DFT results

Q: What does PET-OMat-S (machine-learned potential) give for Na2ZnCdAs2 (P-4m2)?
A: The volume is 23 Å³/atom.

Task: estimate the SevenNet-l3i5 (machine-learned potential) result for PbCd3Se2S2 (P1) (Cm order with 54% unlike pairs).
Answer: volume 30 Å³/atom